PbCdCu₂ (Fm3̄m) by r2SCAN → density of states within about 0.2 eV of the Fermi level 0.291 states/eV per atom, mean Fermi velocity 11.86 10⁵ m/s
TiZr₃N₄ (P4/mmm), +1.5% biaxial strain in the (001) plane by LDA (VWN) → density of states within about 0.2 eV of the Fermi level 0.383 states/eV per atom
TiGePTe₂, sheet, +2% biaxial strain in its plane by PBE → density of states within about 0.2 eV of the Fermi level 0.418 states/eV per atom
Ni₂YSi₂ (I4/mmm) by PBE → density of states within about 0.2 eV of the Fermi level 0.634 states/eV per atom, shear modulus (Hill average) 72.09 GPa, Young's modulus (Hill average) 183.8 GPa, elastic constant C11 235.3 GPa, elastic constant C12 62.97 GPa, elastic constant C13 102.3 GPa
Nb₄TaCN₄ (Amm2), +2.25% shear strain between [010] and [100] by optB88-vdW → density of states within about 0.2 eV of the Fermi level 0.326 states/eV per atom
Al4N3P (Amm2) by PBEsol → density of states within about 0.2 eV of the Fermi level 0.074 states/eV per atom
ψ-In₂Au₃ by PBE+D3 → density of states within about 0.2 eV of the Fermi level 0.293 states/eV per atom
GaIn₃Pt₂ (P4̄m2), at 1.5 GPa by PBE → density of states within about 0.2 eV of the Fermi level 0.402 states/eV per atom
MoTi (R3̄m) by optB88-vdW → density of states within about 0.2 eV of the Fermi level 1.231 states/eV per atom, mean Fermi velocity 4.103 10⁵ m/s, energy relative to the Cmmm structure 238.8 meV/atom
Fe₂KAs₂ (I4/mmm), +0.5% uniaxial strain along [100] by PBEsol → density of states within about 0.2 eV of the Fermi level 0.853 states/eV per atom, spin polarisation near the Fermi level -65.23 %, largest spin moment on one atom 0.801 μB, energy relative to the unstrained cell 0.077 meV/atom, uniaxial stress, positive in tension 0.238 GPa
P₂Pd (I4/mmm) by PBE+D3(BJ) → density of states within about 0.2 eV of the Fermi level 0.521 states/eV per atom, mean Fermi velocity 5.421 10⁵ m/s
Co₄MoTi (F4̄3m) by AM05 → density of states within about 0.2 eV of the Fermi level 1.705 states/eV per atom